First-principles data

- cubic AlAs, phosphorus incorporated on the aluminum sublattice (P_Al): r2SCAN P–As nearest-neighbour bond length for charge 0 2.45 Å, magnitude of the P displacement from its lattice site for defect charge 0 0.11 Å, P–As nearest-neighbour bond length for charge -1 2.41 Å, magnitude of the P displacement from its lattice site for defect charge -1 1.13 Å
- InGaZnO4 (indium gallium zinc oxide) [P2/m], zinc antisite on the indium site (Zn_In), with its cations ordered, in its lowest form at each charge: DD-r2SCAN (remark: not checked against measurements) lowest of the three principal elastic dipole components, charge -1, Fermi level pinned to the VBM (positive = lattice dilation) -6.9 eV, middle principal elastic dipole moment at charge -1, Fermi level at VBM (sign convention: positive expands the crystal) -5.2 eV, largest principal elastic dipole component, q = -1, Fermi level referenced to and set at the VBM (positive sign for lattice dilation) -4.4 eV
- amorphous Ga-Zn oxide (Ga:Zn = 1:2), Zn atom (bonded to 4 O; 3.40 Å from the defect) at an O vacancy (charge 0; the missing O was bonded to 2 Ga and 1 Zn; nearest metals Ga at 1.6 Å, Ga at 1.6 Å, Zn at 2.9 Å, Zn at 3.4 Å and Zn at 3.4 Å): LAK on r2SCAN geometries (remark: such values missed their lab check; a learned potential made the glass; includes a lasting rearrangement of the glass) electric quadrupole interaction constant C_Q(⁶⁷Zn) -40.1 MHz
- diamond cubic Si [Fd-3m], interstitial H next to interstitial H, charge 0, nearly D2d symmetry, local vibrational mode: the highest of 4, mainly a stretch of H-H: RPBE at r2SCAN's lattice harmonic vibrational frequency (64-site supercell, single k-point) 3679 1/cm
- Cl-covered Si(001)-2×1, reaction GeCl2(g) + Cl* → GeCl3* (insertion in a surface bond) at a surface Ge atom next to Si, 2.36 nm² cell: r2SCAN+rVV10 (remark: its k-points omit Γ, so the gap may be too wide) highest occupied orbital energy E_HOMO of the unreacted slab (vacuum level at zero) -6.40 eV, slab LUMO energy relative to vacuum before the reaction step -4.56 eV
- fluorinated w-ZnO(10-10) (11.9 F/nm²), top Zn atom (originally bonded to 4 F and 1 O) carrying 1 CO, 1.34 nm² cell: r2SCAN+rVV10 (remark: the surface is metastable, as it has a lower form) net Bader charge on the Zn atom 1.45 e, total net charge on the ligands (Bader) 0.06 e, distance the Zn atom is displaced outwards 0.12 Å, d_min(Zn–surface) 1.96 Å, number of remaining Zn–surface bonds 5
- chlorine substituting for oxygen in amorphous indium gallium zinc oxide (In:Ga:Zn = 1:3:2), at an O site originally bonded to Ga at 1.85 Å, In at 2.06 Å, In at 2.12 Å, Zn at 2.47 Å, Fermi level at the conduction band minimum, against ½Cl2 and ½O2: r2SCAN (remark: a learned potential made the glass; not checked against measurements; one site in one model) formation energy at charge +1 2.32 eV
- clean molybdenum (110) surface, HfCl4 adsorbed on a full inhibitor layer of butanethiol (bound by BuSH → C4H9S* + ½ H2; 5.9 per nm²), 1.54 nm² cell: optB88-vdW//r2SCAN+rVV10 (remark: not checked against measurements) molecular E_ads, negative for exothermic adsorption -0.44 eV
- helium–mercury neutral-atom pair in isolation, lowest electronic state found, head-on collision, by centre-of-mass energy: scalar-relativistic CCSD(T) (remark: not checked against measurements) distance of closest approach at 1000 eV 0.3081 Å, distance of closest approach at 3000 eV 0.1873 Å
- the reaction OBO* → BO* + O* on Ir(111): harmonic transition-state theory on r2SCAN+rVV10//rev-vdW-DF2 (remark: the same calculation in rev-vdW-DF2 missed its lab check on barriers) 200 °C forward rate constant, log10(k/s⁻¹) -3.7, 300 °C forward rate constant, log10(k/s⁻¹) -0.8, 400 °C forward rate constant, log10(k/s⁻¹) 1.2, log₁₀(k_−1/s⁻¹), reverse step, per site with θ = 1 for each reacting adsorbate, T = 300 °C 4.7
- reaction SeO2F(g) → SeOF(g) + O(g): PBE0-D3(BJ)//ωB97X-D3(BJ) (remark: not checked against measurements) BDE at 0 K 2.46 eV
- InN (indium nitride) [P6_3mc], (0001) intrinsic stacking fault with ...ABABCACA... stacking: r2SCAN (remark: this method missed its lab check) planar fault energy 84.0 mJ/m², unrelaxed fault energy 86.0 mJ/m²
- CO2 adsorbed on AlN(0001), with NH2 on three in four of the top Al atoms and NH3 on the rest, coverage 1.00 per nm², intact: r2SCAN+rVV10 (remark: the slab has an unscreened polarization field; at best metastable, as a reacted form is lower in r2SCAN+rVV10) deformation energy of the surface 0.01 eV, deformation energy of the adsorbate 0.00 eV, adsorbate-surface interaction energy E_int at the adsorbed geometry -0.26 eV, ΔE_c,nl on adsorption (nonlocal dispersion term) -0.12 eV, adsorption ΔZPE 0.01 eV, maximum harmonic frequency of the adsorbate 2403 1/cm
- hydroxylated cubic bixbyite In2O3(111) (3.4 bridging OH/nm²), Si atom (in C3H9Si; bonded to 3 C, and to O of the surface) of the adsorbed product of the step O-H* + SiMe3(NMe2) → O-SiMe3* + HNMe2, coverage 0.56 per nm²: r2SCAN on r2SCAN+rVV10 geometries (remark: the product may have lower forms) net Bader charge of the silicon atom in the ground state 2.91 e, Si Bader charge (core-hole state, incl. hole charge) 2.29 e, number of electrons gained by the adsorbate on core-hole formation from Bader analysis, which overestimates the charge transfer 0.27
- ethylenediamine-assisted hydrolysis of the Si–N bond in the silicon nitride cluster model Si(NHSiH3)2(OH)-NHSiH3 in aqueous solution, 3 further explicit waters, etchant at 1 mol/L, an alternative to the lowest path found, associative path: ωB97M-V/C-PCM//B3LYP-D4 (remark: this method missed its lab check; ωB97M-V's Si-N barriers are far below those from measured etch rates) largest free energy barrier at 25 °C measured from the reactants or any preceding minimum 67.8 kJ/mol
- gas-phase dissociative electron attachment e⁻ + COF2 → FCO⁻ (much stretched) + F: r2SCAN-D4//ωB97X-D3(BJ) (remark: not checked against measurements) 0 K thermochemical threshold energy 3.05 eV
- amorphous TiO2 network, reaction Ti-O + H2O → Ti-OH + H-O of one molecule with one Ti-O bond, at one 1.92 Å bond picked for a low transition state, with the attacked Ti bonded to 5 O, and the leaving O to 3 Ti at angles of 105° and 114° to the bond, at the transition state: r2SCAN+rVV10 (remark: a learned potential made the glass; other bonds change too; the attacked bond doesn't fully break) imaginary frequency ν‡ with the rest of the glass network frozen 384 1/cm, interatomic distance from the attacked Ti center to the leaving-group O 2.07 Å, internuclear distance r between the attacked titanium and the oxygen of the attacking molecule 2.37 Å, interatomic distance between the reacting molecule's O and the migrating H 1.36 Å, distance between the leaving-group oxygen and the transferring hydrogen 1.09 Å
- gas-phase dissociative ionization e⁻ + FeCpH(CO) → FeCpH⁺ (rearranged) + CO + 2 e⁻: PBE0-D3(BJ)//ωB97X-D3(BJ) (remark: not checked against measurements) 0 K thermochemical threshold energy 8.60 eV
- hydrogenated amorphous Si network (H12Si108) in which 10% of the atoms are H, one H2O molecule, at one cell's bottleneck, in a ring of 16 Si atoms, centred 1.42 Å from the nearest atom of the undisturbed glass, closest contact H to H 1.39 Å: rev-vdW-DF2 on r2SCAN+rVV10 geometries (remark: not checked against measurements; a learned potential made the glass; for the intact gas, which may also react with the glass; one of the path's saddles is unconfirmed, so the barrier may be too low) E_TS − E_gas for permeation (TS: highest point of the easiest path through the glass, gas: free-gas reference state) 0.98 eV, diffusion barrier (highest point on the lowest-barrier path through the glass, relative to the lowest-energy site) 1.24 eV
- hydroxylated monoclinic ZrO2(-111) with 4.5 bridging OH nm⁻², reaction O-[C4H12NSi]* + Hf(NMe2)4 → O-Hf(NMe2)3* + [C4H12NSi]NMe2* (Hf(NMe2)4 = tetrakis(dimethylamido)hafnium) at a full inhibitor layer of bis(dimethylamino)dimethylsilane (bound by SiMe2(NMe2)2 + H* → SiC4H12N* + C2H7N; 2.3 per nm²), less one molecule per cell,, 1.33 nm² cell: r2SCAN+rVV10 (remark: an unconfirmed saddle) QTAIM charge of the reacting O atom at the transition state -1.37 e, QTAIM charge of the reacting Si atom at the transition state 2.97 e, QTAIM charge of the reacting Hf atom at the transition state 2.50 e, QTAIM charge of the reacting N atom at the transition state -1.43 e
- α-quartz SiO2, pair made of germanium incorporated on the silicon sublattice and fluorine in an interstitial position (Ge_Si–F_i), charge 0, spin 1/2, about C1 symmetry, nucleus: O with 1 Si at 1.67 Å and 1 Ge at 1.97 Å, with the most spin: HSE06 (remark: HSE06, which gave the structure, may spread the hole too far) ¹⁷O Fermi contact term -48.7 MHz, ¹⁷O dipolar hyperfine coupling T (A∥ = a_iso + 2T) -117 MHz, eQV_zz/h at the ¹⁷O nucleus -10.8 MHz, η_Q 0.68, integrated spin magnetization in the atom's Voronoi volume 0.719 electrons, spin-up minus spin-down s occupation in the atom's PAW sphere 0.011 electrons
- interstitially incorporated O2 molecule in amorphous indium-gallium oxide (In:Ga molar ratio of 2:1), Fermi level at the conduction band minimum, against O2 gas: HISS (remark: a learned potential made the glass; not checked against measurements, and a related check on crystals missed; without dispersion) SD of E_f over sites next to voids (q = 0) 0.67 eV, SD of E_f over sites next to voids (q = -1) 0.50 eV, SD of E_f over sites next to voids (q = -2) 0.72 eV
- gaseous MoF3(NH2), name: amidotrifluoromolybdenum: ωB97X-D3(BJ) maximum F-Mo-N angle 116 degrees
- an adlayer of NH on Al/Rh-terminated RhAl(110), 1.01 nm² cell: rev-vdW-DF2 (remark: not checked against measurements; the surface itself rearranges; may be far too high, as forms that rebuild the surface were set aside) ΔE_f per adsorbate at 13.8 nm^-2 vs. NH3(g) and H2(g), mean 0.45 eV